Calculated properties

Task: estimate the PET-MAD-S 1.6 (machine-learned potential) result for Cu₃PBi (Pmm2) (remark: doubtful: it relaxed to a cell whose proportions differ from the given one's by over 8%; without LO-TO splitting).
Answer: top optical phonon 387 cm-1

Task: estimate the PBE+D3(BJ) result for indium suboxide (Pn-3m).
Answer: density of states within about 0.2 eV of the Fermi level 0.539 states/eV per atom, elastic constant C11 62.91 GPa, elastic constant C12 41.40 GPa and elastic constant C44 -7.11 GPa

Task: estimate the PET-OMat-S (machine-learned potential) result for SmLaCrGa₆ (F-43m) (remark: without LO-TO splitting).
Answer: top optical phonon 237 cm-1

Task: estimate the r2SCAN meta-GGA result for Ta₃Nb₄N₇ (C2/m).
Answer: density of states within about 0.4 eV of the Fermi level 0.370 states/eV per atom

Task: estimate the r2SCAN meta-GGA result for Ru4SnSi3 (R3) (remark: doubtful: the gap is so narrow that the bands may be crossed or inverted).
Answer: calculated smallest direct gap 0.233 eV

Q: What does DFT (PBEsol) give for ordered Sn₀.₅Ge₀.₅ (P3m1)?
A: The density of states within about 0.2 eV of the Fermi level is 0.119 states/eV per atom.

Task: estimate the DFT (PBE) result for ordered Hf₀.₅Ti₀.₅O₂ (Pmmn).
Answer: volume 10.7 Å³/atom

Task: estimate the DFT-LDA result for Sc₂Ge₃Te₆ (R3m) (ε_biax = -1% in the (0001) plane).
Answer: volume 26.5 Å³/atom